Calculated properties

According to HISS, Zn2SnSiN4 (Pmn21) has a HISS-predicted energy gap of 3.40 eV and a calculated excess of the smallest direct bandgap over the fundamental bandgap at the HISS level of 0.00 eV.

According to HISS, MgCd$_{2}$ZnTe$_{4}$ (I-4) has a HISS-predicted energy gap of 2.42 eV and a calculated excess of the smallest direct bandgap over the fundamental bandgap at the HISS level of 0.00 eV.